First-principles data

An O atom (bonded to 2 In and 1 Zn; 2.77 Å from the defect) at interstitial H (charge -1; as H on metal; nearest metals Zn at 1.7 Å, Zn at 1.7 Å, In at 2.6 Å, Ga at 3.3 Å and Zn at 3.3 Å) in amorphous-phase InGaZnO4 was studied in r2SCAN (remark: such values missed their lab check; a learned potential made the glass; usually not the lowest form at this charge), where its quadrupole coupling C_Q of ¹⁷O equals 4.96 MHz and its field-gradient asymmetry η equals 0.54.